Calculated properties

HSE06 ΔSCF on r²SCAN geometries run on zinc-blende CdTe (space group F-43m), Sc on Cd's site, charge +1, atom: Cd with 4 Te at 2.82 to 2.90 Å, 4.7 Å from the defect (remark: such values missed their lab check, which had only other elements) finished: Cd 3d core-level binding energy shift from the defect-free crystal = 0.31 eV